Calculated properties

rev-vdW-DF2 gives CHCNH* → CHCN* + H*, Al/Cu-terminated θ-CuAl2(101) (remark: not checked against measurements) a ΔE_rxn (species adsorbed separately) of -0.21 eV.

RPBE//rev-vdW-DF2 predicts that the elementary step Hf(NH)F* → HfF* + NH* on HfN(100) with mixed Hf/N termination (remark: this method puts whole depositions too far uphill) has a ΔE_rxn (species adsorbed separately) of 1.87 eV.

optB88-vdW//rev-vdW-DF2 predicts that the reaction Ni(Cp)* + H* → Ni* + CpH* on Al-terminated NiAl(100) (remark: this method puts whole depositions too far uphill) has a ΔE_rxn (species adsorbed separately) of -0.05 eV.

rev-vdW-DF2//r2SCAN+rVV10 predicts that the ligand transfer F* + SiF2Cl2 → Cl* + SiF3Cl, which hands Cl to a top Hf atom (originally bonded to 5 F and 3 O) on fluorinated m-HfO2(-111) with 18.3 F/nm² (1.31 nm² cell) (remark: not checked against measurements; other bonds change too; the product has a lower form; the starting site has a lower form; the surface is metastable, as it has a lower form) has an E_rxn, isolated reactants to isolated products of 0.75 eV and a desorption energy of the product molecule of 0.60 eV.

HSE06-D3(BJ)//r2SCAN+rVV10 with a ωB97M-V cluster correction gives the etch step H(g) → H (on its neighbour Ge), with the surface's Ge-Ge parted (the first reaction of H• near the Ge-Ge back bond of (*Ge)2(*GeH)GeH) on germanium (100)-(2×1) with a single hydrogen on each dimer atom (1.28 nm² cell) (remark: not checked against measurements) a product energy with respect to the separated reactants of -1.01 eV.

r2SCAN+rVV10//rev-vdW-DF2 predicts that the HCOOH* → COOH* + H* step on the (211) facet of Rh precovered with 1.7 hfac per nm² (1.78 nm² cell, hfac: hexafluoroacetylacetonate) (remark: not checked against measurements; the layer has a lower arrangement that the search missed; the search may have missed a lower arrangement of the layer; the slab's lower magnetic state isn't used) has a ΔE_rxn (species adsorbed separately) of -0.73 eV.

RPBE//rev-vdW-DF2 predicts that Ni(CH3)Cl* → NiCl* + CH3* on Ni(111) (remark: this method puts whole depositions too far uphill) has a ΔE_rxn (species adsorbed separately) of 0.24 eV.

r2SCAN+rVV10//rev-vdW-DF2 predicts that SiF4(a) → SiF3(a) + F(a) on the Si-terminated (110) face of Mo5Si3 (remark: not checked against measurements) has a ΔE_rxn (species adsorbed separately) of -0.44 eV.